Computed values

Q: What does rev-vdW-DF2 give for Ni_Mo in MoSi2(10-11) (hexagonal, Si termination, site depth 1.7 Å) (remark: this method missed its lab check on pure metals)?
A: The substitution energy (Ni taken from ferromagnetic solid Ni, Mo returned to solid Mo) is 0.90 eV and the segregation energy (from the like site 4.6 Å deep, negative if this site is favored) is -0.71 eV.